Computed values

With SOGGA11, we obtain for K replacing Ta (KTa) in tetragonal Ta₂Si (I4/mcm) (1 out of 16) a ΔE_sub of 6.2 eV. Calculations on the neutral Se self-interstitial (Seᵢ) in orthorhombic Pb₃SnSSe₃ (Amm2) (32-atom supercell, referenced to the pure elements) with PBEsol (remark: doubtful) yield a formation enthalpy of 1.4 eV.